Calculated properties

At the DFT (r2SCAN) level, Ge on Rh's site at the intrinsic stacking fault on (111) in rhodium [Fm-3m, cubic] (remark: this method missed its lab check) shows a change in fault energy per 1% of sites, estimated for a dilute random solid solution of -8.0 mJ/m².
At the DFT (r2SCAN) level, Co on Cu's site at the intrinsic stacking fault on (111) in copper [Fm-3m, cubic] (remark: this method missed its lab check) shows a change in fault energy per 1% of sites, estimated for a dilute random solid solution of 6.0 mJ/m².
According to DFT (r2SCAN), Se on Ru's site at the coherent twin boundary on (111) in ruthenium [Fm-3m, cubic] (remark: this method missed its lab check; the reference site may not be converged) has a change in fault energy per 1% of sites, estimated for a dilute random solid solution of 21.8 mJ/m².
At the DFT (r2SCAN) level, Cr on Al's site at the coherent twin boundary on (111) in aluminum [Fm-3m, cubic] (remark: this method missed its lab check; the reference site may not be converged) shows a change in fault energy per 1% of sites, estimated for a dilute random solid solution of 4.9 mJ/m².
At the DFT (r2SCAN) level, Si on Ti's site at the I2 stacking fault on (0001) in titanium [P6_3/mmc, hexagonal] (remark: this method missed its lab check; this method probably overstates the magnetism) shows a change in fault energy per 1% of sites, estimated for a dilute random solid solution of -21.0 mJ/m².
According to r²SCAN (VASP), Hf on Ag's site at the intrinsic stacking fault on (111) in silver [Fm-3m, cubic] (remark: this method missed its lab check) has a change in fault energy per 1% of sites, estimated for a dilute random solid solution of 2.1 mJ/m².
At the r²SCAN (VASP) level, Cd on Au's site at the coherent twin boundary on (111) in gold [Fm-3m, cubic] (remark: this method missed its lab check) shows a change in fault energy per 1% of sites, estimated for a dilute random solid solution of -0.8 mJ/m².
According to DFT (r2SCAN), Pd on Pt's site at the coherent twin boundary on (111) in Pt [Fm-3m] (remark: this method missed its lab check) has a change in fault energy per 1% of sites, estimated for a dilute random solid solution of -0.9 mJ/m².